DFT-r2SCAN predicts that an O atom (bonded to 1 In, 1 Ga and 2 Zn; 3.12 Å from the defect) at interstitial H (charge -1; as H on metal; nearest metals Zn at 1.6 Å, Zn at 1.8 Å, Ga at 2.8 Å, Ga at 3.0 Å and In at 3.1 Å) in amorphous InGaZnO4 cooled from the melt at 3 K/ps (remark: not checked against measurements; a learned potential made the glass; usually not the lowest form at this charge; without the cell's charged background, about 0.2 eV higher per unit of positive charge; with the core hole its sign may differ) has an initial-state O 1s core-level shift (CLS) from the mean O binding energy in the defect-free film of 0.53 eV and an initial-state O 1s core-level binding energy shift relative to the same atom in the defect-free structure of 0.23 eV.